crystal; symmetry; case; theory; remark; result
amorphous In-Ga-Zn-O (In:Ga:Zn = 4:1:1); -; "O atom (of a hydroxyl; neighbours In at 2.07 Å (which has 5 O), In at 2.16 Å (6 O); H at 0.999 Å; 1.0 Å from the defect) at interstitial H (charge +1; as a hydroxyl; nearest metals In at 2.7 Å, In at 2.8 Å, In at 2.9 Å, In at 3.0 Å and In at 3.1 Å)"; LAK ΔSCF on r2SCAN geometries; "a learned potential made the glass; includes a lasting rearrangement of the glass; without the cell's charged background, about 0.2 eV higher per unit of positive charge"; core-level O 1s binding-energy shift (relative to its element's mean in the defect-free film) 1.55 eV
cassiterite (SnO2); -; substitutional titanium on the tin site, charge 0, atom: O with 1 Ti at 2.00 Å and 2 Sn at 2.08 Å, 2.0 Å from the defect; HSE06 ΔSCF on r2SCAN geometries; such values missed their lab check; core-level O 1s binding-energy shift (relative to the perfect crystal) -0.28 eV
orthorhombic Hf0.5Zr0.5O2 capacitor with W(001) electrodes and 6.0 excess oxygen atoms per nm²; -; "O atom (bonded to 2 W at 2.10 to 2.23 Å and 2 Hf at 2.19 to 2.40 Å; 1.6 Å into the orthorhombic Hf0.5Zr0.5O2 from the electrode's outer plane that the polarization points away from) in a stack"; PBEsol ΔSCF on r2SCAN geometries; "atoms' shifts narrowly missed their lab check; one small model of the interface; the stack has a lower, rebuilt form; the shift's zero is unsure by a few tenths of an eV"; "core-level O 1s binding-energy shift (relative to the mean line 3 to 5.5 Å from the metal in the orthorhombic Hf0.5Zr0.5O2) -0.40 eV; initial-state part of the O 1s shift (relative to the mean line 3 to 5.5 Å from the metal in the orthorhombic Hf0.5Zr0.5O2) 0.25 eV; final-state (screening) part of the O 1s shift (relative to the mean line 3 to 5.5 Å from the metal in the orthorhombic Hf0.5Zr0.5O2) -0.65 eV"
ZrHfO4; Pc; pair made of a zirconium-site vacancy and the hydrogen interstitial, polar orthorhombic phase, Hf and Zr in alternate (001) planes, charge -3, atom: O with 1 H at 0.97 Å, 1 Hf at 2.14 Å and 1 Zr at 2.17 Å, 1.0 Å from the defect; PBEsol ΔSCF on r2SCAN geometries; such values missed their lab check; "core-level O 1s binding-energy shift (relative to the same site in the perfect crystal) 0.87 eV; core-level O 1s binding-energy shift (relative to the mean over O's sites in the perfect crystal) 0.65 eV"
amorphous phase of InGaZnO4 (3 K/ps quench); -; O atom (neighbours Ga at 1.85 Å (which has 4 O), Ga at 1.88 Å (4 O), Ga at 1.89 Å (4 O)), pristine, quenched model 5; LAK ΔSCF on r2SCAN geometries; "not checked against measurements; a learned potential made the glass"; core-level O 1s binding-energy shift (relative to its element's mean in the defect-free film) 0.58 eV
(101)-oriented α-cristobalite SiO2 with a single-silanol surface concentration of 4.9 × 10¹⁴ cm⁻²; -; "O atom (in Cl2HfO; bonded to Hf; accepting an H bond from O) of the adsorbed product of the step O-HfCl3* + O → O-HfOCl2* + Cl (earlier: HfCl4 binds at O-H and loses Cl as HCl), surface coverage 0.61 nm⁻²"; r2SCAN ΔSCF on r2SCAN+rVV10 geometries; "not checked against measurements; the product may have lower forms; less sure, as electrons probably drifted into a level that the hole pulls down; about the mean of a spin-split line"; "core-level O 1s binding-energy shift (relative to O bonded to 2 H in gaseous H2O) -3.17 eV; final-state (screening) part of the O 1s shift (relative to O bonded to 2 H in gaseous H2O) -4.43 eV"
In-Zn-O in the amorphous phase (In:Zn at. ratio 1:1); -; "O atom (neighbours Zn at 1.90 Å (which has 4 O), In at 2.10 Å (5 O), In at 2.12 Å (6 O); 2.37 Å from the defect) at interstitial H (charge -1; as H on metal; nearest metals In at 1.8 Å, In at 2.0 Å, In at 2.9 Å, In at 2.9 Å and In at 3.0 Å)"; LAK ΔSCF on r2SCAN geometries; "not checked against measurements; a learned potential made the glass; usually not the lowest form at this charge; without the cell's charged background, about 0.2 eV higher per unit of positive charge"; core-level O 1s binding-energy shift (relative to its element's mean in the defect-free film) -0.64 eV
amorphous In-Ga-Zn-O (In:Ga:Zn = 4:2:3); -; random atom, without defects; LAK ΔSCF on r2SCAN geometries; "not checked against measurements; a learned potential made the glass"; "core-level O 1s binding-energy shift (relative to its element's mean in the defect-free film, mean over the 4 sites where it's bonded to 2 In and 1 Zn) -0.17 eV; core-level O 1s binding-energy shift (relative to its element's mean in the defect-free film, mean over the 3 sites where it's bonded to 2 In and 2 Zn) -0.41 eV; core-level O 1s binding-energy shift (relative to its element's mean in the defect-free film, mean over the 5 sites where it's bonded to 3 In and 1 Zn) -0.17 eV; core-level O 1s binding-energy shift (relative to its element's mean in the defect-free film, mean over the 7 sites where it's bonded to 1 In and 2 Ga) 0.10 eV; core-level O 1s binding-energy shift (relative to its element's mean in the defect-free film, mean over the 9 sites where it's bonded to 1 In, 1 Ga and 1 Zn) 0.00 eV; core-level Zn 2p binding-energy shift (relative to its element's mean in the defect-free film, mean over 12 sites) 0.13 eV"
amorphous Al2O3/amorphous InGaZnO4 heterostructure; -; "O atom (bonded to 3 Al at 1.81 to 1.88 Å; 4.8 Å into the amorphous Al2O3 from the interface) in a stack"; r2SCAN ΔSCF on HSE06 geometries; "atoms' shifts narrowly missed their lab check; one small model of the interface; the band offset between the layers probably has the wrong sign"; core-level O 1s binding-energy shift (relative to the mean line inside the amorphous InGaZnO4) 0.07 eV
amorphous Al2O3 between Ru(0001) electrodes; -; "O atom (bonded to 1 Al at 1.72 Å and 1 Ru at 1.95 Å with an angle of 116°; 1.9 Å into the amorphous Al2O3 from the electrode's outer plane) in a stack"; LAK ΔSCF on r2SCAN geometries; "atoms' shifts narrowly missed their lab check; one small model of the interface; the stack has a lower, rebuilt form; the shift's zero is unsure by a few tenths of an eV"; core-level O 1s binding-energy shift (relative to the mean line 3 to 5.5 Å from the metal in the amorphous Al2O3) -2.30 eV
Al2O3/GaN(0001); -; "O atom (bonded to 3 Al at 1.77 to 1.91 Å; 2.4 Å from the defect's centre; 2.8 Å into the amorphous Al2O3 from the interface at the Ga face (0001) of GaN) at an O vacancy (charge 0; 0.8 Å into the amorphous Al2O3 from the interface at the Ga face (0001) of GaN) in a stack"; HSE06 ΔSCF; "atoms' shifts narrowly missed their lab check; one small model of the interface; the glass has partly ordered"; core-level O 1s binding-energy shift (relative to the same atom without the defect) 0.11 eV
Al2O3 on the As-terminated In0.5Ga0.5As(001) surface; -; "O atom (bonded to 3 Al at 1.76 to 1.88 Å; 4.9 Å into the amorphous Al2O3 from the interface) in a stack"; HSE06 ΔSCF; "atoms' shifts narrowly missed their lab check; one small model of the interface; the alloy is an ordered stand-in"; core-level O 1s binding-energy shift (relative to the mean line inside the amorphous Al2O3) -0.61 eV
monoclinic HfO2(-111) hydroxylated to 2.3 bridged and 2.3 terminal OH groups/nm²; -; "O atom (in C5HF6O2; bonded to C, and to Hf of the surface; one of 2 alike) of reacted hexafluoroacetylacetone (enol) (split into C5HF6O2 (on Hf) and H (on O)), surface coverage 0.76 nm⁻²"; PBEsol ΔSCF on r2SCAN+rVV10 geometries; "not checked against measurements; other products may be lower"; core-level O 1s binding-energy shift (relative to O bonded to C in gaseous Hhfac) -1.73 eV
amorphous In-Ga-Zn-O (In:Ga:Zn = 5:1:6); -; "O atom (neighbours In at 2.11 Å (which has 5 O), In at 2.17 Å (5 O), In at 2.20 Å (5 O); 2.7 Å from the defect) at interstitial H (charge -1; as H on metal; nearest metals Zn at 1.7 Å, In at 2.0 Å, In at 2.8 Å, In at 3.0 Å and Zn at 3.1 Å)"; HSE06 ΔSCF on r2SCAN geometries; "not checked against measurements; a learned potential made the glass; usually not the lowest form at this charge; without the cell's charged background, about 0.2 eV higher per unit of positive charge"; core-level O 1s binding-energy shift (relative to its element's mean in the defect-free film) -0.78 eV
amorphous In-Ga-Zn-O (In:Ga:Zn = 5:1:3); -; O atom (neighbours Zn at 1.98 Å (which has 4 O), In at 2.08 Å (5 O), In at 2.12 Å (5 O)), pristine, quenched model 4; r2SCAN ΔSCF; "not checked against measurements; a learned potential made the glass"; core-level O 1s binding-energy shift (relative to its element's mean in the defect-free film) -0.68 eV
amorphous In-Ga-Zn oxide (In:Ga:Zn = 2:1:3); -; "O atom (neighbours Ga at 1.88 Å (which has 5 O), Zn at 2.02 Å (5 O), In at 2.21 Å (6 O), In at 2.38 Å (4 O); 3.44 Å from the defect) at an O vacancy (charge 0; the missing O was bonded to 1 In, 1 Ga and 2 Zn; nearest metals Zn at 1.7 Å, In at 1.7 Å, Ga at 2.0 Å, Zn at 2.4 Å and Zn at 3.5 Å)"; LAK ΔSCF on r2SCAN geometries; "not checked against measurements; a learned potential made the glass; it may ionize in a larger cell; includes a lasting rearrangement of the glass"; core-level O 1s binding-energy shift (relative to its element's mean in the defect-free film) -0.42 eV
SiO2 on Si(001) under 1.5% biaxial tension; -; "O atom (bonded to 2 Si at 1.56 to 1.75 Å with an angle of 161°; 2.3 Å from the defect's centre; 4.9 Å into the amorphous SiO2 from the interface) at interstitial H (charge -1; 5.3 Å into the amorphous SiO2 from the interface) in a stack"; HSE06 ΔSCF; "atoms' shifts narrowly missed their lab check; one small model of the interface"; core-level O 1s binding-energy shift (relative to the mean line inside the amorphous SiO2 without the defect) -2.67 eV
amorphous HfO2/amorphous InGa3Zn2O8 heterostructure; -; "O atom (bonded to 3 Ga at 1.86 to 2.02 Å and 1 Zn at 2.12 Å; 6.3 Å into the amorphous InGa3Zn2O8 from the interface) in a stack"; r2SCAN ΔSCF on HSE06 geometries; "atoms' shifts narrowly missed their lab check; one small model of the interface"; core-level O 1s binding-energy shift (relative to the mean line inside the amorphous InGa3Zn2O8) 1.03 eV
α-Al2O3; R-3c; pair made of substitutional gallium on the aluminum site and an oxygen-site vacancy, charge +2, atom: O with 1 Ga at 1.89 Å and 3 Al at 1.90 to 2.00 Å, 1.9 Å from the defect; PBEsol ΔSCF on r2SCAN geometries; such values missed their lab check; core-level O 1s binding-energy shift (relative to the perfect crystal) 1.08 eV
orthorhombic Hf0.5Zr0.5O2(100)/amorphous SiO2 stack; -; "O atom (bonded to 2 Zr at 2.03 to 2.09 Å and 1 Hf at 2.23 Å; 2.2 Å from the defect's centre; 2.8 Å into the orthorhombic Hf0.5Zr0.5O2 from the interface) at an O vacancy (charge +2; 1.8 Å into the orthorhombic Hf0.5Zr0.5O2 from the interface) in a stack"; r2SCAN ΔSCF on HSE06 geometries; "atoms' shifts narrowly missed their lab check; one small model of the interface; the alloy is an ordered stand-in"; core-level O 1s binding-energy shift (relative to the mean line inside the orthorhombic Hf0.5Zr0.5O2 without the defect) 0.30 eV
m-HfO2(001) on a-SiO2; -; "O atom (bonded to 3 Hf at 2.04 to 2.14 Å; 6.0 Å into the monoclinic HfO2 from the interface) in a stack"; r2SCAN ΔSCF on HSE06 geometries; "atoms' shifts narrowly missed their lab check; one small model of the interface"; core-level O 1s binding-energy shift (relative to the mean line inside the monoclinic HfO2) -0.20 eV
amorphous In2O3; -; "O atom (neighbours In at 2.07 Å (which has 6 O), In at 2.09 Å (5 O), In at 2.11 Å (5 O); 2.71 Å from the defect) at interstitial H (charge -1; as H on metal; nearest metals In at 2.0 Å, In at 2.0 Å, In at 2.6 Å, In at 2.8 Å and In at 3.4 Å)"; HSE06 ΔSCF on r2SCAN geometries; "not checked against measurements; a learned potential made the glass; usually not the lowest form at this charge; without the cell's charged background, about 0.2 eV higher per unit of positive charge"; core-level O 1s binding-energy shift (relative to its element's mean in the defect-free film) -0.88 eV
amorphous In-Ga-Zn-O (In:Ga:Zn = 2:3:1); -; "O atom (neighbours Ga at 1.91 Å (which has 4 O), Zn at 2.08 Å (4 O), In at 2.25 Å (5 O), In at 2.31 Å (5 O); 2.26 Å from the defect) at an O vacancy (charge +2; the missing O was bonded to 1 In and 2 Ga; nearest metals In at 2.2 Å, Ga at 2.2 Å, Ga at 2.3 Å, In at 3.4 Å and Zn at 3.4 Å)"; HSE06 ΔSCF on r2SCAN geometries; "not checked against measurements; a learned potential made the glass; without the cell's charged background, about 0.2 eV higher per unit of positive charge"; core-level O 1s binding-energy shift (relative to its element's mean in the defect-free film) 0.53 eV
model 2 of an amorphous SiO2 film on amorphous InGaZnO4; -; "O atom (bonded to 2 Si at 1.63 to 1.64 Å with an angle of 116°; 2.7 Å into the amorphous SiO2 from the interface) in a stack"; HSE06 ΔSCF; "atoms' shifts narrowly missed their lab check; one small model of the interface; includes this model's interface dipole"; core-level O 1s binding-energy shift (relative to the mean line inside the amorphous InGaZnO4) 1.58 eV